Calculations on CCC(C)O* dissociation into CCO* and C2* on Ru(10-11) with harmonic transition-state theory on rev-vdW-DF2 (remark: this method missed its lab check on barriers) yield a log10 of the forward rate constant in s⁻¹ (200 °C) of 6.1, a log10 of the forward rate constant in s⁻¹ (300 °C) of 7.3, a log10 of the forward rate constant in s⁻¹ (400 °C) of 8.2 and a log10 of the backward rate constant in s⁻¹ (300 °C, per site at unit coverages) of 2.2.
Calculations on the reaction Mo((CH3)3CN)2(N(CH3)2)2* → Mo((CH3)3CN)2(CH3NCH2)(N(CH3)2)* + H* on Mo(110) precovered with 1.1 (CH3)3CN per nm² (slab area 1.75 × 10⁻¹⁴ cm² per cell) with harmonic transition-state theory on optB88-vdW//rev-vdW-DF2 (remark: the same calculation in rev-vdW-DF2 missed its lab check on clean surfaces' barriers; an adsorbed state may be short-lived; may be too fast, as any rise to the separated fragments isn't counted) yield a log10 of the forward rate constant in s⁻¹ (200 °C) of 9.5, a log10 of the forward rate constant in s⁻¹ (300 °C) of 10.1 and a log10 of the forward rate constant in s⁻¹ (400 °C) of 10.6.